Calculated properties

Cu2GaScO4 in P-3m1 | SevenNet-0 (machine-learned potential) | softest optical mode frequency at q = 0 (negative if unstable): 40.67 1/cm
beta-Si3N4 | PET-OMat-S (machine-learned potential) | softest optical mode frequency at q = 0 (negative if unstable): 177.8 1/cm
Co10NiIr in P3m1 | PET-OMat-S (machine-learned potential) | softest optical mode frequency at q = 0 (negative if unstable): 36.00 1/cm
MgPbS2 in Pmmn | PBEsol | softest optical mode frequency at q = 0 (negative if unstable): -75.44 1/cm | relative permittivity εr (electronic contribution, averaged over directions): 9.608 | directionally averaged long-wavelength refractive index: 3.100
Hf2N2S in P63/mmc | r2SCAN | softest optical mode frequency at q = 0 (negative if unstable): 51.09 1/cm | relative permittivity εr (electronic contribution, averaged over directions): 7.927 | directionally averaged long-wavelength refractive index: 2.815
TiSiO4 in I-4 | PBE | softest optical mode frequency at q = 0 (negative if unstable): 22.03 1/cm | relative permittivity εr (electronic contribution, averaged over directions): 2.600 | directionally averaged long-wavelength refractive index: 1.612 | extraordinary minus ordinary refractive index: 0.000
HfTi3NbN5 in R3m | SevenNet-0 (machine-learned potential) | softest optical mode frequency at q = 0 (negative if unstable): 84.09 1/cm
MgCu2Zn3O6 in R3 | SevenNet-l3i5 (machine-learned potential) | softest optical mode frequency at q = 0 (negative if unstable): 61.16 1/cm
B20 MnSi | MACE-MPA-0 (machine-learned potential) | softest optical mode frequency at q = 0 (negative if unstable): 172.9 1/cm
Ba2LaCo3O7 in Pmmm | PET-OMat-S (machine-learned potential) | softest optical mode frequency at q = 0 (negative if unstable): 62.84 1/cm
WMoSe4 in P-6m2, +4.5% biaxial strain in the (0001) plane | PET-OMat-S+D3(BJ) (machine-learned potential) | softest optical mode frequency at q = 0 (negative if unstable): 22.82 1/cm
AgCu2Sb in F-43m | PET-MAD-S 1.6 (machine-learned potential) | softest optical mode frequency at q = 0 (negative if unstable): 44.45 1/cm
wurtzite InSb in P63mc, biaxially strained by +1.6% in the (0001) plane | MACE-MPA-0+D3(BJ) (machine-learned potential) | softest optical mode frequency at q = 0 (negative if unstable): 34.31 1/cm
ordered Hf0.5Ti0.5O2 in Pc, biaxially strained by -2.4% in the (001) plane | PET-OMat-S (machine-learned potential) | softest optical mode frequency at q = 0 (negative if unstable): 117.7 1/cm
BiCl3 in P-31m | PBE+D3(BJ) | softest optical mode frequency at q = 0 (negative if unstable): 24.21 1/cm | relative permittivity εr (electronic contribution, averaged over directions): 3.959 | directionally averaged long-wavelength refractive index: 1.990 | extraordinary minus ordinary refractive index: -0.265
WMoS2Se2, sheet, +1.6% biaxial strain in its plane | PET-OMAD-S (machine-learned potential) | softest optical mode frequency at q = 0 (negative if unstable): 61.56 1/cm
ZnSiN2 in P3m1 | PBE+D3 | softest optical mode frequency at q = 0 (negative if unstable): 156.5 1/cm
HfZrSn2S8 in P3m1 | PET-OMAD-S+D3(BJ) (machine-learned potential) | softest optical mode frequency at q = 0 (negative if unstable): 20.00 1/cm
LiPF4 in P-43m | PET-MAD-S 1.6 (machine-learned potential) | softest optical mode frequency at q = 0 (negative if unstable): -238.8 1/cm
cubic WO3, uniaxial strain ε = -1.6% along [001] | PBEsol | softest optical mode frequency at q = 0 (negative if unstable): -294.0 1/cm
KInTe2 in I4/mcm, keeping the TlInTe2 lattice | PBEsol | softest optical mode frequency at q = 0 (negative if unstable): 45.41 1/cm
AuGaBr4 in C2/m | LDA | softest optical mode frequency at q = 0 (negative if unstable): 23.53 1/cm
PbZrO2Se in P4/mmm, at 2.5 GPa | PBEsol | softest optical mode frequency at q = 0 (negative if unstable): -201.6 1/cm
LaSbO3 in P21/m, keeping the LaAsO3 lattice | PBE | softest optical mode frequency at q = 0 (negative if unstable): -58.26 1/cm